Calculations on CrKO8S2 (P-3, No. 147) with MACE-MPA-0 (machine-learned potential) yield a B0 of 34 GPa.
Calculations on SrCaCr2O8 (I-4m2) with PET-OMAD-S (machine-learned potential) yield a B0 of 68 GPa.